bare W(110), (cyclopentadienyl)tris(dimethylamido)hafnium adsorbed on a full inhibitor layer of 1-hexyne (bound by BuCCH → C6H9* + ½ H2; 5.4 per nm²), 1.48 nm² cell | r2SCAN+rVV10 | shortest distance from the molecule's H to an inhibitor's H 2.30 Å | height of the precursor's Hf above the undisturbed layer's top heavy atom 3.4 Å | net Bader charge of the adsorbed molecule 0.01 e
bare Cu(111), tricarbonyl(2,3-dimethylbutadiene)ruthenium adsorbed on a full inhibitor layer of acetylacetone (enol) (bound by Hacac → C5H7O2* + ½ H2; 2.7 per nm²), 1.48 nm² cell | r2SCAN+rVV10 (remark: the inhibitors move aside, over an unknown barrier) | shortest distance from the molecule's H to an inhibitor's H 2.17 Å | height of the precursor's Ru above the undisturbed layer's top heavy atom 3.2 Å | net Bader charge of the adsorbed molecule -0.01 e
amorphous HfO2 with 6.7 OH per nm², bis(cyclopentadienyl)dimethylhafnium adsorbed on a full inhibitor layer of acetylacetone (enol) (bound by Hacac + OH* → C5H7O2* + H2O; 3.3 per nm²), less one molecule per cell,, 1.19 nm² cell | r2SCAN+rVV10 (remark: one patch of a glass that a learned potential made) | shortest distance from the molecule's H to an inhibitor's H 2.17 Å | height of the precursor's Hf above the undisturbed layer's top heavy atom 2.2 Å | net Bader charge of the adsorbed molecule 0.00 e
a-TiO2 with a surface OH coverage of 4.1 per nm², tetrakis(dimethylamido)hafnium adsorbed on a full inhibitor layer of (dimethylamino)trimethylsilane (bound by SiMe3(NMe2) + H* → SiC3H9* + C2H7N; 3.4 per nm²), 1.46 nm² supercell | r2SCAN+rVV10 (remark: one patch of a glass that a learned potential made) | shortest distance from the molecule's H to an inhibitor's H 2.26 Å | height of the precursor's Hf above the undisturbed layer's top heavy atom 2.2 Å | net Bader charge of the adsorbed molecule 0.00 e
clean (0001) surface of ruthenium, tricarbonyl(2,3-dimethylbutadiene)ruthenium adsorbed on a full inhibitor layer of butylphosphonic acid (bound by BuPO3H2 → PC4H10O3* + ½ H2; 5.7 per nm²), 1.57 nm² supercell | r2SCAN+rVV10 (remark: the reference layer relaxed to a lower form) | shortest distance from the molecule's H to an inhibitor's H 2.22 Å | height of the precursor's Ru above the undisturbed layer's top heavy atom 2.5 Å | net Bader charge of the adsorbed molecule 0.00 e
a-SiO2 with a surface OH coverage of 4.1 per nm², bis(ethylbenzene)molybdenum adsorbed on a full inhibitor layer of (dimethylamino)trimethylsilane (bound by SiMe3(NMe2) + H* → SiC3H9* + C2H7N; 2.8 per nm²), less one molecule per cell,, 1.45 nm² supercell | r2SCAN+rVV10 (remark: one patch of a glass that a learned potential made; the slab has a lower form) | shortest distance from the molecule's H to an inhibitor's H 2.17 Å | height of the precursor's Mo above the undisturbed layer's top heavy atom 1.2 Å | net Bader charge of the adsorbed molecule 0.02 e
bare TiN(100), bis(ethylbenzene)molybdenum adsorbed on a full inhibitor layer of butylphosphonic acid (bound by BuPO3H2 → PC4H10O3* + ½ H2; 5.6 per nm²), less one molecule per cell,, 1.78 nm² cell | r2SCAN+rVV10 (remark: its electronic state is in doubt) | shortest distance from the molecule's H to an inhibitor's H 2.21 Å | height of the precursor's Mo above the undisturbed layer's top heavy atom 3.0 Å | net Bader charge of the adsorbed molecule 0.06 e
amorphous Si3N4 with 4.3 NH2 and 4.3 NH per nm², tetrakis(dimethylamido)hafnium adsorbed on a full inhibitor layer of dichlorodimethylsilane (bound by SiMe2Cl2 + H* → SiC2H6Cl* + HCl; 2.6 per nm²), 1.16 nm² cell | r2SCAN+rVV10 (remark: one patch of a glass that a learned potential made; the slab has a lower form) | shortest distance from the molecule's H to an inhibitor's H 2.15 Å | height of the precursor's Hf above the undisturbed layer's top heavy atom 2.8 Å | net Bader charge of the adsorbed molecule 0.01 e
clean (0001) surface of cobalt, bis(ethylcyclopentadienyl)ruthenium adsorbed on a full inhibitor layer of 3-hexyne (bound by hexyne → C6H9* + ½ H2; 3.4 per nm²), 1.47 nm² supercell | r2SCAN+rVV10 | shortest distance from the molecule's H to an inhibitor's H 2.15 Å | height of the precursor's Ru above the undisturbed layer's top heavy atom 2.4 Å | net Bader charge of the adsorbed molecule 0.01 e
clean (110) surface of molybdenum, bis(ethylbenzene)molybdenum adsorbed on a full inhibitor layer of aniline (bound by aniline → C6H6N* + ½ H2; 2.6 per nm²), 1.54 nm² supercell | r2SCAN+rVV10 | shortest distance from the molecule's H to an inhibitor's H 2.14 Å | height of the precursor's Mo above the undisturbed layer's top heavy atom 4.4 Å | net Bader charge of the adsorbed molecule 0.05 e
hydroxylated monoclinic ZrO2(-111), with 4.5 bridging OH per nm², tricarbonyl(trimethylenemethane)ruthenium adsorbed on a full inhibitor layer of butylphosphonic acid (bound by BuPO3H2 + OH* → PC4H10O3* + H2O; 4.5 per nm²), 1.33 nm² cell | r2SCAN+rVV10 (remark: the reference layer relaxed to a lower form) | shortest distance from the molecule's H to an inhibitor's H 2.12 Å | height of the precursor's Ru above the undisturbed layer's top heavy atom 1.1 Å | net Bader charge of the adsorbed molecule 0.00 e
Cu2O(100) with 5.6×10¹⁴ cm⁻² bridging OH (copper native oxide model), tetrakis(dimethylamido)hafnium adsorbed on a full inhibitor layer of 3-hexyne (bound by hexyne + H* → C6H11*; 2.8 per nm²), 1.43 nm² supercell | r2SCAN+rVV10 | shortest distance from the molecule's H to an inhibitor's H 2.23 Å | height of the precursor's Hf above the undisturbed layer's top heavy atom 2.6 Å | net Bader charge of the adsorbed molecule 0.01 e